At the DFT (r2SCAN) level, vacancy-assisted Fe migration in Os (osmium) (P6_3/mmc, No. 194) (on Os's site, paired with a vacancy of Os) (remark: this method missed its lab check on differences between solutes) shows an activation energy of diffusion with equilibrium vacancies of 6.04 eV and an activation energy of diffusion at a fixed vacancy concentration of 2.76 eV.
According to DFT (r2SCAN), TiO2 (titanium(IV) oxide) (P4_2/mnm, No. 136) (rutile-type structure, in shear on (001) along [010], other stresses relaxed) (remark: past the first instability in r2SCAN) has a strain energy (at 24.5% shear strain) of 250.8 meV/atom, a strain energy (at 28% shear strain) of 327.6 meV/atom, a strain energy (at 31.5% shear strain) of 421.9 meV/atom and a strain energy (at 33.2% shear strain) of 485.9 meV/atom.
At the DFT (r2SCAN) level, interstitial Cl diffusion in TiSi2 (titanium disilicide) (Cmcm, No. 63) (on the way Cl takes a site of Si and pushes that atom out, at the highest saddle for diffusion within the (010) plane, Cl next to 4 Si and 1 Ti, host Si displaced off the lattice sites) (remark: rough, from a coarse k-mesh) shows a relaxation volume of 29.3 Å³.
According to PW6B95-D3(BJ)//ωB97X-D3(BJ), the gas-phase reaction Rh(Me-amd)(CO) + PH3 → RhH(Me-amd)(PH2)(CO) (Me-amd: N,N'-dimethylacetamidinate) (remark: the same calculation in ωB97M-V missed its lab check on transition metals' reaction enthalpies; the bond is only partly broken in the product) has a reaction enthalpy at 298 K of -121.0 kJ/mol.